First-principles data

* AlIn3PAsSb2 [Cm]: DFT-r2SCAN hole mass (harmonic mean over directions) 0.102 m_e, highest zone-centre vibration of the computed cell 371.4 cm⁻¹, energy of mixing from In4PAsSb2 and Al4PAsSb2 in the I-42m structure 1.773 meV/atom
* B2CTe [I-42d]: LMBJ hole mass (harmonic mean over directions) 0.454 m_e
* Al3GaC2O2 [Fmm2]: DFT-r2SCAN (remark: doubtful) hole mass (harmonic mean over directions) 0.592 m_e
* NaIn3P2S2 [P-4m2]: DFT-r2SCAN hole mass (harmonic mean over directions) 0.414 m_e
* AuZn2AlTe4 [I-42m]: optPBE-vdW hole mass (harmonic mean over directions) 0.145 m_e, shear modulus (Hill average) 19.33 GPa, Young's modulus (Hill average) 50.64 GPa, elastic constant C11 60.94 GPa, elastic constant C12 35.83 GPa
* La2AlGaO6 [R-3]: DFT-HSE06 (remark: doubtful) hole mass (harmonic mean over directions) 1.562 m_e
* BeMgSe2 [I-42d]: DFT (LDA) hole mass (harmonic mean over directions) 0.467 m_e
* Re2MoS4SeTe [Cm]: HSE06+D3(BJ) hole mass (harmonic mean over directions) 0.922 m_e
* MgGa2Se4 [P-42m]: PBEsol+D3(BJ)-ATM (remark: doubtful) hole mass (harmonic mean over directions) 0.781 m_e
* CaCdSn3O8 [Cm]: DFT-PBEsol (remark: doubtful) hole mass (harmonic mean over directions) 4.160 m_e
* MgSiPAs [I212121]: TASK hole mass (harmonic mean over directions) 0.362 m_e
* InGaAl2Sb3As [Cm]: optB88-vdW hole mass (harmonic mean over directions) 0.096 m_e
* SbInF6 [R-3]: DFT-PBEsol (remark: doubtful) hole mass (harmonic mean over directions) 1.308 m_e
* Be2HgZnTe4 [Pmm2]: DFT-PBEsol hole mass (harmonic mean over directions) 0.236 m_e, shear modulus (Hill average) 26.35 GPa, Young's modulus (Hill average) 67.75 GPa, Poisson's ratio (Hill average) 0.285, longitudinal speed of sound in a polycrystal 3.739 km/s
* NaCuMgSnSe4 [I-4]: vdW-DF-C09 hole mass (harmonic mean over directions) 0.412 m_e
* InAl3Sb4 [P-4m2]: SCAN hole mass (harmonic mean over directions) 0.155 m_e
* VNO2F6 [Cmmm]: vdW-DF2 (remark: doubtful) hole mass (harmonic mean over directions) 5.359 m_e
* Li3AgSr4As4 [I-42m]: DFT-PBEsol (remark: doubtful) hole mass (harmonic mean over directions) 0.219 m_e
* LaAlTa2O8 [P2/m]: DFT-PBEsol hole mass (harmonic mean over directions) 2.279 m_e, shear modulus (Hill average) 78.07 GPa, Young's modulus (Hill average) 204.4 GPa, Poisson's ratio (Hill average) 0.309, longitudinal speed of sound in a polycrystal 6.173 km/s
* AgBSe2 [C2/c]: DFT-PBEsol hole mass (harmonic mean over directions) 0.562 m_e, shear modulus (Hill average) 14.80 GPa, Young's modulus (Hill average) 36.75 GPa, highest zone-centre vibration of the computed cell 714.1 cm⁻¹, Poisson's ratio (Hill average) 0.241, longitudinal speed of sound in a polycrystal 2.799 km/s
* TiSiO4 [Pmc21]: DFT-PBEsol hole mass (harmonic mean over directions) 2.796 m_e, shear modulus (Hill average) 40.33 GPa, Young's modulus (Hill average) 81.74 GPa, Poisson's ratio (Hill average) 0.013, longitudinal speed of sound in a polycrystal 5.391 km/s
* Rb2LaBiTe3S [Pm]: DFT-HSE06 (remark: doubtful) hole mass (harmonic mean over directions) 0.930 m_e
* YZn3N3 [P63/mmc]: SOGGA11 hole mass (harmonic mean over directions) 0.382 m_e
* calcium thioaluminate [P-42m]: mTASK (remark: doubtful) hole mass (harmonic mean over directions) 1.258 m_e